DFT results

La3CuO6 (P2/m) by SevenNet-0+D3(BJ) (machine-learned potential) -> average volume per atom 15 A^3/atom
HfZrTiSnS8 (P2/m) by r²SCAN+rVV10 -> strong-absorption edge at α = 10 × 10⁴ cm⁻¹ 1.723 eV, reflectance (589 nm) 35.95 %, n(589 nm) 3.700, optical extinction coefficient at a wavelength of 589 nm 1.010, n(193 nm) 2.429, optical extinction coefficient at a wavelength of 193 nm 2.002
YMn3In9 (C2/m) by HISS -> electronic density of states near the Fermi level (within about 0.4 eV) 0.359 states/eV per atom, spin polarisation in the vicinity of the Fermi level -17.85 %, maximum atom-resolved spin moment 4.206 Bohr magnetons
C8H6N2O2Te4 (P-1) by r²SCAN+D3(BJ) -> a-axis length 4.201 angstrom, b-axis lattice constant 6.847 angstrom, c-axis lattice parameter 11.63 angstrom, D_calc 3.483 g/cm³, mean distance to the closest neighbouring atom 1.364 angstrom, shortest center-to-vertex distance in the Te coordination polyhedron 2.040 angstrom